Formula, System, Method, Remark, ν_anh (Morse estimate) [1/cm]
"SiO2(101) (α-cristobalite, 4.9 single silanols/nm²)", "band of the O-H stretch of weakly hydrogen-bonded OH bonded to Si (the lower in wavenumber of 2 such; one mode per cell) at the reacting site before the step O-H* + HfCp(NMe2)3 → O-Hf(NMe2)3* + CpH, A_cell = 1.6 nm²", r2SCAN+rVV10, such values missed their lab check in r2SCAN+rVV10; rough for a hydrogen-bonded group, 3500